First-principles data

Q: What does rev-vdW-DF2 give for a nanosheet of In3Se2S (space group Cm) (number of layers: 2)?
A: The electron affinity χ is 4.8 eV.

Q: What does r²SCAN give for the (10-10) face of 2H-zinc sulfide (13.1 Å thin film)?
A: The electron affinity χ is 3.4 eV.
As measured, ZnS (cubic, F-43m) has an electron affinity of 3.9 eV (298 K).

Task: estimate the PBEsol result for the (100) face of HfSnO4 (space group Cmmm) (10.1 Å thin film).
Answer: electron affinity χ 6.1 eV

Q: What does LAK give for the (100) face of ordered Sn0.5Si0.5O2 (space group P-42_1m) (6.8 Å thin film)?
A: The electron affinity χ is 5.2 eV.

Task: estimate the PBE result for the (001) face of ScLuO3 (space group C2/m) (11.7 Å thin film).
Answer: electron affinity χ 2.1 eV

Q: What does PBEsol give for the (11-20) face of SrAl2Si2 (space group P-3m1) (8.4 Å thin film)?
A: The electron affinity χ is 3.3 eV.

Task: estimate the r2SCAN+rVV10 result for the (001) face of karrooite (magnesium dititanate) (15.2 Å thin film).
Answer: electron affinity χ 3.8 eV

Task: estimate the PBE+D3(BJ) result for a nanosheet of ordered GaSe0.875S0.125 (space group Cm) (number of layers: 2) (remark: doubtful).
Answer: electron affinity χ 4.1 eV